DFT-HSE06 run on cubic yttrium oxide (Ia-3), N replacing O, charge 0, spin 1/2, about C1 symmetry, nucleus: Y with 5 O at 2.26 to 2.32 Å and 1 N at 2.29 Å, 2.29 Å from the atom with the most spin (remark: the isotropic part lacks core polarization) finished: isotropic HFCC of ⁸⁹Y = 8.07 MHz, axial component b of the ⁸⁹Y hyperfine tensor (where A∥ = a + 2b) = -0.21 MHz